ZrS2, As substituting for S in a sheet, under +1% of biaxial strain in its plane, 12.5% As by DFT (PBE) => geometric thickness (center to center of the outermost atoms) 3.118 Å, avg. dopant–NN distance (3 neighbors) 2.734 Å, per-atom area change ΔA/A0 0.000 %
BiCuSeO in P4/nmm, (100) surface, 7.9 Å film by DFT (r2SCAN) => electron affinity 3.68 eV